Simulation summary

- one Pt adatom on strained Co(0001) (εxx = εyy = +3%): transition-state theory on r2SCAN+rVV10 with RPBE's prefactor (remark: not checked against measurements) rate constant k_hop(25 °C) per path, easiest direction 4.3e+10 s⁻¹
- polar orthorhombic (Pca21) Hf0.5Zr0.5O2 with Ti on 12.5% of the cation sites, (001) film at 0% biaxial strain, one quasi-random Hf14Zr14Ti4O64 cell, uniform polarization reversal through the tetragonal structure: r2SCAN+rVV10 (remark: the tetragonal structure is distorted) cell volume per cation at the saddle point 33.08 Å3, computed band gap (at the transition state) 3.5 eV
- MoCl4 adsorbed at 6.5 CH3 nm⁻² precoverage on the Si-terminated tetragonal MoSi2(112) surface, 1.24 nm² cell: rev-vdW-DF2 (remark: the surface itself rearranges; the layer rearranges into a higher form than its reference, and a lower one may exist; the layer has a lower arrangement that the search missed; may include a further rebuilding of the surface) Bader net charge Q_ads -1.24 e, change in surface work function after adsorption 0.86 eV, highest harmonic vibrational frequency of the adsorbate 318 cm^-1
- Ir(111) with a quarter monolayer of O adsorbed at fcc hollows in a (2×2) pattern, F atom (bonded to S; F-S 1.65 Å; one of 2 alike) of intact adsorbed SF4, coverage 0.98 per nm²: r2SCAN+rVV10 (remark: at best metastable, as a reacted form is lower) height above the topmost non-hydrogen atom of the adsorbate-free surface 1.5 angstrom
- amorphous InGaZnO4, O atom (bonded to 2 Ga and 2 Zn; 2.76 Å from the defect) at interstitial H (charge +1; as a hydroxyl; nearest metals In at 2.5 Å, Zn at 2.5 Å, Zn at 2.5 Å, Ga at 2.8 Å and Zn at 3.1 Å): r2SCAN (remark: such values missed their lab check; a learned potential made the glass) NQCC C_Q for ¹⁷O 2.21 MHz, quadrupolar asymmetry 0.66
- hydroxylated α-cristobalite SiO2(101) (single silanols, 4.9 OH/nm²), band of the Si-O stretch of O bonded to Hf and Si (mixed with the Hf-O stretch of O bonded to Hf and Si; one mode per cell) at the reacting site after the step O-Hf(C5H5)(NMe2)2* → O-HfH(C5H5)(NMe2)* + MeN=CH2 (earlier: HfCp(NMe2)3 binds at O-H and loses NMe2 as HNMe2), 1.6 nm² cell: PBEsol (remark: such values missed their lab check in r2SCAN+rVV10; the product may have lower forms) wave number (harmonic) 1025 cm^-1
- ferroelectric orthorhombic HfO2, C replacing O neighboring C replacing O (C_O–C_O), charge +1, spin 1/2, on the O site with 4 Hf at a mean 2.18 Å and the O site with 4 Hf at a mean 2.18 Å, about C1 symmetry, nucleus: Hf with 6 O at 2.02 to 2.26 Å and 1 C at 2.43 Å, 2.43 Å from the atom with the most spin: HSE06 (remark: hardly checked against measurements for such a metal; the electron may be partly the host's own; the orbital term is left out, and may be large; the isotropic part lacks core polarization) smallest-magnitude principal value of the ¹⁷⁷Hf hyperfine tensor -11.3 MHz, intermediate-magnitude principal value of the ¹⁷⁷Hf hyperfine tensor -12.0 MHz, ¹⁷⁷Hf A-tensor eigenvalue of largest magnitude -13.2 MHz
- corundum (Al2O3), N replacing O (N_O), net spin 1 μB at charge +4 and 0 μB at charge +3: HSE06 (remark: it has rearranged away from the named sites; the same atoms are lower as another defect; an unsure charge correction; from an extrapolated curve; such barriers missed their lab check, and real ones can be far lower) Marcus barrier for valence-band hole capture by the +3 charge state 0.34 eV